Q: What does r2SCAN+rVV10 give for Al₄C₃ (0001) [R-3m]/GaN (0001)A [P6₃mc], coincidence cell 2?
A: The work of separation per unit area is 2.56 J/m2, the shortest interatomic distance across the interface is 2.04 Å and the interface dipole is -0.380 eV.